Task: estimate the HSE06 on r²SCAN geometries result for an O atom (bonded to 3 In and 1 Ga; 2.79 Å from the defect) at an O vacancy holding two H (charge +2; as one H on metal and a hydroxyl; the missing O was bonded to 2 In and 1 Ga; nearest metals In at 2.0 Å, In at 2.1 Å, Ga at 2.8 Å, Ga at 3.0 Å and Ga at 3.4 Å) in amorphous In-Ga-Zn-O (In:Ga:Zn = 3:2:1) (remark: such values missed their lab check; a learned potential made the glass).
Answer: NQCC C_Q for ¹⁷O -1.57 MHz

Q: What does HSE06 on r²SCAN geometries give for an O atom (bonded to 2 In and 2 Zn; 2.41 Å from the defect) at an O vacancy (charge +2; the missing O was bonded to 1 In and 2 Zn; nearest metals Zn at 2.0 Å, Zn at 2.4 Å, In at 2.7 Å, Ga at 3.1 Å and Ga at 3.5 Å) in amorphous In-Ga-Zn-O (In:Ga:Zn = 1:1:2) (remark: such values missed their lab check; a learned potential made the glass)?
A: The NQCC C_Q for ¹⁷O is -2.16 MHz.

Q: What does LAK on r²SCAN geometries give for an O atom (bonded to 3 In; to 4 In without the defect; 3.59 Å from the defect) at an O vacancy with one H 2.5 Å away (charge -1; as H on metal; the missing O was bonded to 3 In and 1 Ga; the metals nearest to the vacant site are Ga at 1.6 Å, In at 2.1 Å, In at 2.2 Å, In at 2.4 Å and In at 3.6 Å) in amorphous In-Ga-Zn-O (In:Ga:Zn = 10:1:1) (remark: such values missed their lab check; a learned potential made the glass; the structure isn't a minimum in HSE06; metals trap two of the electrons, and in HSE06 such forms are almost never as stable as charge +1; the sign means little, as η is near 1)?
A: The NQCC C_Q for ¹⁷O is 0.96 MHz.

Task: estimate the DFT (r2SCAN) result for an O atom (bonded to 3 In at 2.07 to 2.14 Å) in amorphous In-Zn oxide (In:Zn = 1:1) (defect-free, quenched sample 6) (remark: such values missed their lab check; a learned potential made the glass).
Answer: NQCC C_Q for ¹⁷O 5.09 MHz and asymmetry parameter of the nuclear quadrupole interaction 0.18

Q: What does HSE06 on r²SCAN geometries give for an O atom (bonded to 2 In and 1 Ga at 1.85 to 2.17 Å) in amorphous In-Ga-Zn-O (In:Ga:Zn = 5:1:6) (defect-free quenched configuration #6) (remark: such values missed their lab check; a learned potential made the glass)?
A: The NQCC C_Q for ¹⁷O is 3.56 MHz.

Task: estimate the DFT (r2SCAN) result for an O atom (bonded to 3 In and 1 Ga; 3.31 Å from the defect) at an O vacancy holding two H (charge 0; as two H on metals; the missing O was bonded to 1 In and 2 Zn; nearest metals Zn at 2.0 Å, In at 2.0 Å, Zn at 2.3 Å, In at 3.2 Å and Ga at 3.5 Å) in amorphous In-Ga-Zn-O (In:Ga:Zn = 3:1:2) (remark: such values missed their lab check; a learned potential made the glass).
Answer: NQCC C_Q for ¹⁷O -1.29 MHz and asymmetry parameter of the nuclear quadrupole interaction 0.24

Q: What does HSE06 on r²SCAN geometries give for an O atom (bonded to 2 In and 2 Zn; 3.80 Å from the defect) at interstitial H (charge +1; as a hydroxyl; nearest metals Zn at 2.5 Å, In at 2.6 Å, Zn at 2.6 Å, Zn at 2.6 Å and In at 3.0 Å) in amorphous ternary oxide containing indium and zinc in a mole ratio of 1 to 2 (remark: such values missed their lab check; a learned potential made the glass; includes a lasting rearrangement of the glass)?
A: The NQCC C_Q for ¹⁷O is -2.24 MHz.

Q: What does DFT (r2SCAN) give for an O atom (bonded to 3 In and 1 Zn; 2.77 Å from the defect) at interstitial H (charge -1; as H on metal; nearest metals Zn at 1.7 Å, Ga at 2.0 Å, Zn at 2.0 Å, Ga at 3.1 Å and Zn at 3.2 Å) in amorphous In-Ga-Zn-O (In:Ga:Zn = 2:1:2) (remark: such values missed their lab check; a learned potential made the glass; usually not the lowest form at this charge)?
A: The NQCC C_Q for ¹⁷O is -2.47 MHz and the asymmetry parameter of the nuclear quadrupole interaction is 0.75.

Q: What does HSE06 on r²SCAN geometries give for an O atom (bonded to 2 In, 1 Ga and 1 Zn at 1.91 to 2.21 Å) in amorphous In-Ga-Zn-O (In:Ga:Zn = 4:1:1) (defect-free quenched configuration #5) (remark: such values missed their lab check; a learned potential made the glass)?
A: The NQCC C_Q for ¹⁷O is -0.83 MHz.

Task: estimate the HSE06 on r²SCAN geometries result for an O atom (bonded to 3 Ga; 3.07 Å from the defect) at an O vacancy (charge +2; the missing O was bonded to 2 Ga and 1 Zn; nearest metals Ga at 1.6 Å, Ga at 2.4 Å, Zn at 2.8 Å, Ga at 3.4 Å and Ga at 3.6 Å) in amorphous ternary oxide containing gallium and zinc in a mole ratio of 5 to 1 (remark: such values missed their lab check; a learned potential made the glass).
Answer: NQCC C_Q for ¹⁷O 4.63 MHz

Task: estimate the LAK on r²SCAN geometries result for an O atom (bonded to 2 In and 1 Ga; 3.22 Å from the defect) at an O vacancy holding one H (charge +1; as H on metal; the missing O was bonded to 4 In; nearest metals In at 2.0 Å, In at 2.0 Å, In at 2.3 Å, In at 3.6 Å and In at 3.6 Å) in amorphous In-Ga-Zn-O (In:Ga:Zn = 5:1:3) (remark: such values missed their lab check; a learned potential made the glass).
Answer: NQCC C_Q for ¹⁷O 4.37 MHz

Q: What does DFT (r2SCAN) give for an O atom (bonded to 2 In and 1 Ga at 1.85 to 2.12 Å) in amorphous ternary oxide containing indium and gallium in a mole ratio of 1 to 2 (defect-free quenched configuration #4) (remark: such values missed their lab check; a learned potential made the glass)?
A: The NQCC C_Q for ¹⁷O is 5.21 MHz and the asymmetry parameter of the nuclear quadrupole interaction is 0.26.

Task: estimate the LAK on r²SCAN geometries result for an O atom (neighbours Ga at 1.90 Å (which has 4 O), In at 2.11 Å (5 O), In at 2.21 Å (6 O), Zn at 2.25 Å (5 O); 3.72 Å from the defect) at an O vacancy (charge 0; the missing O was bonded to 2 In, 1 Ga and 1 Zn; nearest metals Ga at 2.2 Å, Zn at 2.2 Å, In at 2.3 Å, In at 2.6 Å and In at 3.0 Å) in amorphous In-Ga-Zn-O (In:Ga:Zn = 2:1:1) (remark: such values missed their lab check; a learned potential made the glass; includes a lasting rearrangement of the glass).
Answer: NQCC C_Q for ¹⁷O 2.83 MHz and asymmetry parameter of the nuclear quadrupole interaction 0.84

Q: What does DFT (r2SCAN) give for an O atom (bonded to 1 Ga and 2 Zn; 2.82 Å from the defect) at an O vacancy (charge 0; the missing O was bonded to 1 Ga and 3 Zn; nearest metals Zn at 1.5 Å, Ga at 1.7 Å, Zn at 2.2 Å, Zn at 2.2 Å and Zn at 3.3 Å) in amorphous ternary oxide containing gallium and zinc in a mole ratio of 1 to 2 (remark: such values missed their lab check; a learned potential made the glass)?
A: The NQCC C_Q for ¹⁷O is 4.92 MHz and the asymmetry parameter of the nuclear quadrupole interaction is 0.70.

Task: estimate the DFT (r2SCAN) result for an O atom (bonded to 1 In and 3 Zn; 3.06 Å from the defect) at interstitial H (charge -1; as H on metal; nearest metals Zn at 1.6 Å, Zn at 1.8 Å, Zn at 2.9 Å, In at 2.9 Å and In at 3.1 Å) in amorphous ternary oxide containing indium and zinc in a mole ratio of 2 to 1 (remark: such values missed their lab check; a learned potential made the glass; usually not the lowest form at this charge; the sign means little, as η is near 1).
Answer: NQCC C_Q for ¹⁷O -2.46 MHz and asymmetry parameter of the nuclear quadrupole interaction 0.95

Q: What does LAK on r²SCAN geometries give for an O atom (bonded to 1 In and 3 Zn; 2.73 Å from the defect) at an O vacancy holding one H (charge -1; as H on metal; the missing O was bonded to 1 In and 3 Zn; nearest metals Zn at 1.9 Å, Zn at 2.0 Å, Zn at 2.1 Å, In at 2.2 Å and Zn at 3.1 Å) in amorphous ternary oxide containing indium and zinc in a mole ratio of 1 to 3 (remark: such values missed their lab check; a learned potential made the glass; it may ionize in a larger cell; metals trap two of the electrons, and in HSE06 such forms are almost never as stable as charge +1)?
A: The NQCC C_Q for ¹⁷O is -2.13 MHz.

Q: What does LAK on r²SCAN geometries give for an O atom (bonded to 1 In and 3 Zn; 2.60 Å from the defect) at an O vacancy holding two H (charge +2; as one H on metal and a hydroxyl; the missing O was bonded to 2 In and 2 Zn; nearest metals Zn at 1.8 Å, In at 2.4 Å, In at 2.4 Å, Zn at 2.8 Å and Zn at 3.6 Å) in amorphous ternary oxide containing indium and zinc in a mole ratio of 1 to 5 (remark: such values missed their lab check; a learned potential made the glass)?
A: The NQCC C_Q for ¹⁷O is 2.20 MHz.

Task: estimate the DFT (r2SCAN) result for an O atom (bonded to 3 In; 3.58 Å from the defect) at interstitial H (charge -1; as a hydroxyl; nearest metals Ga at 2.4 Å, In at 2.5 Å, In at 2.7 Å, In at 2.9 Å and In at 3.0 Å) in amorphous ternary oxide containing indium and gallium in a mole ratio of 2 to 1 (remark: such values missed their lab check; a learned potential made the glass; the structure isn't a minimum in HSE06; it may ionize in a larger cell; metals trap two of the electrons, and in HSE06 such forms are almost never as stable as charge +1).
Answer: NQCC C_Q for ¹⁷O 3.01 MHz and asymmetry parameter of the nuclear quadrupole interaction 0.46

Task: estimate the DFT (r2SCAN) result for an O atom (bonded to 2 Ga and 1 Zn; 2.87 Å from the defect) at an O vacancy (charge +2; the missing O was bonded to 2 Ga and 1 Zn; nearest metals Zn at 2.4 Å, Ga at 2.5 Å, Ga at 2.8 Å, Ga at 2.9 Å and Zn at 3.3 Å) in amorphous ternary oxide containing gallium and zinc in a mole ratio of 2 to 1 (remark: such values missed their lab check; a learned potential made the glass).
Answer: NQCC C_Q for ¹⁷O 5.79 MHz and asymmetry parameter of the nuclear quadrupole interaction 0.51

Task: estimate the LAK on r²SCAN geometries result for an O atom (bonded to 1 Ga and 2 Zn; to 1 Ga and 3 Zn without the defect; 3.93 Å from the defect) at an O vacancy with one H 2.3 Å away (charge -1; as H on metal; the missing O was bonded to 1 Ga and 3 Zn; the metals nearest to the vacant site are Ga at 1.5 Å, Zn at 1.7 Å, Zn at 1.7 Å, Zn at 2.6 Å and In at 3.4 Å) in amorphous In-Ga-Zn-O (In:Ga:Zn = 1:3:6) (remark: such values missed their lab check; a learned potential made the glass; metals trap two of the electrons, and in HSE06 such forms are almost never as stable as charge +1).
Answer: NQCC C_Q for ¹⁷O 3.79 MHz

Q: What does LAK on r²SCAN geometries give for an O atom (neighbours Ga at 1.87 Å (which has 5 O), Ga at 2.11 Å (3 O), In at 2.23 Å (6 O), In at 2.30 Å (5 O); 2.84 Å from the defect) at an O vacancy holding one H (charge -1; as H on metal; the missing O was bonded to 3 In and 1 Ga; nearest metals Ga at 1.9 Å, In at 2.4 Å, In at 2.6 Å, In at 2.7 Å and In at 3.1 Å) in amorphous In-Ga oxide (In:Ga = 1:1) (remark: such values missed their lab check; a learned potential made the glass; it may ionize in a larger cell; metals trap two of the electrons, and in HSE06 such forms are almost never as stable as charge +1; includes a lasting rearrangement of the glass)?
A: The NQCC C_Q for ¹⁷O is 1.99 MHz and the asymmetry parameter of the nuclear quadrupole interaction is 0.63.

Task: estimate the LAK on r²SCAN geometries result for an O atom (bonded to 1 In and 2 Ga; 3.99 Å from the defect) at interstitial H (charge +1; as a hydroxyl; nearest metals Ga at 2.3 Å, Zn at 2.4 Å, Zn at 2.4 Å, Ga at 2.7 Å and Ga at 3.0 Å) in amorphous In-Ga-Zn-O (In:Ga:Zn = 1:4:1) (remark: such values missed their lab check; a learned potential made the glass).
Answer: NQCC C_Q for ¹⁷O 5.22 MHz

Q: What does DFT (r2SCAN) give for an O atom (bonded to 1 In, 1 Ga and 2 Zn; 2.87 Å from the defect) at an O vacancy holding two H (charge +2; as one H on metal and a hydroxyl; the missing O was bonded to 1 In and 2 Ga; nearest metals Ga at 1.9 Å, In at 2.1 Å, Ga at 2.5 Å, In at 3.1 Å and Ga at 3.5 Å) in amorphous In-Ga-Zn oxide (In:Ga:Zn = 2:3:1) (remark: such values missed their lab check; a learned potential made the glass)?
A: The NQCC C_Q for ¹⁷O is -1.68 MHz and the asymmetry parameter of the nuclear quadrupole interaction is 0.39.

Q: What does HSE06 on r²SCAN geometries give for an O atom (bonded to 4 In; 3.36 Å from the defect) at an O vacancy (charge 0; the missing O was bonded to 4 In; nearest metals In at 2.0 Å, In at 2.1 Å, In at 2.3 Å, In at 2.8 Å and In at 3.4 Å) in amorphous In2O3 (remark: such values missed their lab check; a learned potential made the glass; the structure isn't a minimum in HSE06; it may ionize in a larger cell)?
A: The NQCC C_Q for ¹⁷O is -1.52 MHz.